Relaxed structures from a DFT study of Mg on Al's site next to N on O's site in Al2O3 (R-3c)

They can include metastable forms, forms that only their symmetry keeps from distorting, and reference structures, such as a clean host or a free molecule. Many lattices were held, and may come from another functional. Learned potentials proposed many of the starting structures, and made any amorphous part.

A supercell with the defect (75 Al, 1 Mg, 1 N and 113 O atoms, charge +2), relaxed in r2SCAN:
190
Lattice="4.7596 10.9917 -4.3321 7.1393 -9.6178 -4.3321 -11.8989 -1.374 -4.3321" pbc="T T T"
Al -0.008 -0.004 -11.08
Al -0.005 -2.747 -10.581
Al 2.379 1.324 -10.607
Al -2.395 1.382 -10.602
O 1.65 -2.865 -9.756
O -0.745 -1.264 -9.758
O -3.324 0.02 -9.752
O 1.438 -0.016 -9.758
O 3.967 1.122 -9.784
O -0.735 1.262 -9.766
O -3.109 2.866 -9.752
O 1.721 2.863 -9.753
O -0.905 4.115 -9.75
O -3.097 -5.389 -9.723
O -0.925 -4.128 -9.729
O -3.11 -2.86 -9.741
O 4.038 -1.315 -9.738
O 6.212 0.023 -9.727
O -3.091 5.385 -9.747
Mg 4.789 2.581 -8.953
Al -4.769 -5.493 -8.922
Al 0.005 -5.495 -8.899
Al -2.392 -1.364 -8.915
Al 2.38 -1.382 -8.911
Al 7.105 -1.35 -8.873
Al -4.758 2.742 -8.905
Al -0.054 2.719 -8.905
Al -2.371 6.872 -8.895
Al -4.779 -8.264 -8.456
Al -2.374 -4.112 -8.411
Al 2.399 -4.116 -8.435
Al -4.77 -0.01 -8.416
Al -0.008 -0.01 -8.439
Al 4.736 -0.016 -8.411
Al 9.504 0.016 -8.407
Al 2.271 3.934 -8.365
Al -2.391 4.127 -8.421
Al -4.757 8.232 -8.426
O 5.346 4.255 -7.864
O 3.391 5.383 -7.928
O -3.829 -9.608 -7.582
O -6.414 -8.357 -7.59
O -4.088 -6.767 -7.609
O -6.216 -5.491 -7.576
O 3.323 -5.498 -7.613
O -4.016 -4.248 -7.556
O 0.736 -4.197 -7.594
O 5.494 -4.222 -7.587
O -6.405 -2.642 -7.565
O -1.654 -2.626 -7.584
O 3.109 -2.644 -7.574
O 7.875 -2.636 -7.585
O -3.838 -1.375 -7.582
O 0.919 -1.365 -7.591
O 5.681 -1.374 -7.571
O 10.434 -1.378 -7.588
O -6.412 -0.108 -7.567
O -1.658 -0.106 -7.597
O 3.095 -0.13 -7.567
O 7.86 -0.098 -7.56
O -4.049 1.485 -7.595
O 0.711 1.486 -7.597
O 10.238 1.495 -7.586
O -6.224 2.743 -7.574
O -1.471 2.747 -7.587
O 8.031 2.78 -7.598
O -4.044 4.012 -7.589
O 0.696 3.996 -7.569
O -6.42 5.605 -7.588
O -1.639 5.602 -7.58
O 1.018 6.801 -7.595
O -3.831 6.863 -7.587
O -6.417 8.129 -7.588
O -1.627 8.121 -7.572
O -4.035 9.723 -7.612
O -1.617 -8.314 -7.512
O 0.71 -6.742 -7.511
O -1.436 -5.515 -7.501
O 5.472 1.458 -7.499
O 3.245 2.698 -7.492
Al -2.499 -6.864 -6.866
Al 2.425 -6.879 -6.789
Al -0.005 -2.692 -6.751
Al -2.394 1.372 -6.753
Al -7.136 -6.875 -6.746
Al -4.758 -2.742 -6.74
Al 4.762 -2.745 -6.734
Al 9.511 -2.742 -6.727
Al 2.329 1.322 -6.71
Al -7.138 1.368 -6.721
Al 7.125 1.393 -6.734
Al -4.757 5.5 -6.742
Al -0.003 5.489 -6.729
Al -2.385 9.599 -6.734
Al 4.827 5.595 -6.609
Al 2.387 -9.608 -6.259
Al -4.777 -5.493 -6.259
Al 4.784 -5.478 -6.28
Al 0.137 -5.346 -6.256
Al -2.382 -1.357 -6.271
Al 2.391 -1.382 -6.256
Al -9.514 2.748 -6.252
Al -4.76 2.75 -6.254
Al -2.372 6.855 -6.253
Al 7.179 6.894 -6.26
Al -7.14 -1.376 -6.236
Al 7.138 -1.355 -6.239
Al 4.668 2.64 -6.209
Al -0.018 2.738 -6.238
Al 2.301 6.996 -6.15
O 1.747 -8.077 -5.465
O 1.778 -5.536 -5.48
O 6.364 2.688 -5.464
O 4.048 4.243 -5.459
O 1.517 5.494 -5.468
O 4.04 -9.718 -5.422
O 6.422 -8.137 -5.421
O 3.907 -6.859 -5.446
O -3.025 -5.683 -5.429
O 6.425 -5.606 -5.436
O -5.46 -4.022 -5.391
O 4.064 -3.999 -5.414
O -0.724 -3.937 -5.446
O -8.056 -2.757 -5.408
O -3.3 -2.743 -5.422
O 1.462 -2.734 -5.411
O 6.233 -2.737 -5.408
O -10.254 -1.496 -5.419
O -5.485 -1.49 -5.407
O -0.739 -1.467 -5.411
O 4.036 -1.489 -5.404
O -7.869 0.119 -5.397
O -3.113 0.112 -5.432
O 1.635 0.097 -5.412
O 6.407 0.12 -5.383
O 3.8 1.328 -5.36
O -10.427 1.373 -5.407
O -5.685 1.386 -5.398
O -0.927 1.369 -5.422
O -7.87 2.643 -5.39
O -3.103 2.636 -5.437
O 1.63 2.628 -5.394
O -5.493 4.228 -5.406
O -0.713 4.245 -5.414
O -3.297 5.486 -5.427
O 6.228 5.507 -5.422
O -0.696 6.761 -5.423
O 3.987 6.758 -5.439
O 6.409 8.347 -5.413
O 1.608 8.414 -5.386
O 3.828 9.609 -5.425
Al -2.377 -4.097 -4.651
Al 4.774 -8.248 -4.589
Al 2.422 -4.08 -4.573
Al -9.524 -0.023 -4.589
Al -4.755 0.001 -4.577
Al -0.004 0.005 -4.573
Al -2.375 4.118 -4.588
Al 2.382 4.112 -4.572
Al 4.76 8.261 -4.563
N -0.47 -6.345 -4.528
Al 4.758 -0.02 -4.542
Al 2.475 -6.834 -4.22
Al -4.747 -2.749 -4.091
Al 0.011 -2.728 -4.093
Al 4.777 -2.743 -4.089
Al -7.129 1.377 -4.072
Al -2.369 1.376 -4.113
Al 2.376 1.364 -4.065
Al -0.005 5.504 -4.078
Al 4.756 5.481 -4.026
O 3.108 -5.384 -3.256
O -1.453 -0.001 -3.258
O -4.01 1.254 -3.285
O -1.634 2.863 -3.275
O 0.933 4.135 -3.255
O 0.926 -4.097 -3.242
O -1.651 -2.93 -3.231
O 3.122 -2.855 -3.245
O -4.017 -1.278 -3.248
O 0.727 -1.26 -3.245
O -6.211 0 -3.237
O 3.302 -0.005 -3.224
O 0.729 1.261 -3.244
O 3.117 2.867 -3.248
O 3.108 5.387 -3.246
Al 2.379 -1.372 -2.402
Al -2.373 -1.343 -2.411
Al 0.004 2.752 -2.426
Al 0.004 -0.003 -1.93
